Rh4NbHf5(110) surface (P4/mmm), 9.3 Å thick film by r²SCAN+SOC (remark: doubtful: it includes the strain energy of another functional's geometry) -> surface energy 1.82 J/m2
Al2Cu4AgNi(11-20) surface (R3m), 8.3 Å thick film by SG4 (remark: doubtful: it includes the strain energy of another functional's geometry) -> surface energy 1.57 J/m2
ZnBeTe2(11-20) surface (P3m1), 10.3 Å thick film by r²SCAN -> surface energy 0.28 J/m2
CaCl2(101) surface (P42/mnm), 3.5 Å thick film by HSE06 -> surface energy 0.32 J/m2
Al3NbTi2(11-20) surface (P-3m1), 9.0 Å thick film by PBEsol -> surface energy 1.78 J/m2
Fe2MoV(110) surface (P4/mmm), 7.7 Å thick film by r²SCAN -> surface energy 3.07 J/m2
Hf4NiSn (P4/mcc), (101) surface, 8.4 Å film by r²SCAN+rVV10 -> surface energy 1.93 J/m2
Zn3Ca2Ge(110) surface (Pmc21), 7.6 Å thick film by r²SCAN (remark: doubtful: it includes the strain energy of another functional's geometry) -> surface energy 1.18 J/m2
V(001) surface (Pm-3n), 8.9 Å thick film by MS-PBEl (remark: doubtful: it includes the strain energy of another functional's geometry) -> surface energy 2.79 J/m2; vs measured: V (bcc, Im-3m): mean surface energy = 2.5 J/m²
BaBe2N2 (I4/mcm), (101) surface, 4.7 Å film by PBEsol -> surface energy 0.89 J/m2
CuCo(11-20) surface (R-3m), 7.4 Å thick film by r²SCAN+rVV10 -> surface energy 2.53 J/m2
Co2Pt6Ni (Fmmm), (010) surface, 22.5 Å film by PBEsol -> surface energy 1.99 J/m2